Calculated properties

With rVV10, we obtain for Ca on the Pt site in PtTe (#166) (dopant: Ca, 7.14%) a DOS within ~0.4 eV of EF of 0.580 states/eV per atom.
With rev-vdW-DF2, we obtain for La on the Hf site in Hf3Zn3N (#227) (1 in every 12 substituted) a DOS within ~0.4 eV of EF of 0.580 states/eV per atom.
With rev-vdW-DF2, we obtain for Rb2NaHgF6 (#225) (remark: doubtful: the cells may differ in a second way, such as a distortion that only some of them made, so their differences needn't come from the stated change) a DOS within ~0.4 eV of EF of 0.497 states/eV per atom.
With SG4, we obtain for Ba3AlSb2SO8 (P-1) (close pair) a DOS within ~0.4 eV of EF of 0.097 states/eV per atom.